[B3LYP-D4/C-PCM] first activated complex formed as H3PO4 splits the gallium–phosphorus bond of Ga(OH)2(H2O)-PH2 (a cluster mimicking GaP) in aqueous solution, 6 further explicit waters, etchant at 1 mol/L, a path on which the metal first binds the new group; at this point: Ga-O forms: length of the Ga–P bond to the leaving group = 2.321 angstrom, imaginary frequency magnitude = 44 cm⁻¹, forming Ga–O bond distance = 2.673 angstrom, entering group–reaction centre–leaving group angle = 80 deg
[B3LYP-D4/C-PCM] second TS in the aqueous Ga-P bond-breaking reaction between H3PO4 and the Ga(OH)2(H2O)-PH2 cluster model of GaP, 4 further explicit waters, etchant at 1 mol/L, a path on which the metal first binds the new group; at this point: H transfer: length of the Ga–P bond to the leaving group = 2.370 angstrom, imaginary frequency magnitude = 1136 cm⁻¹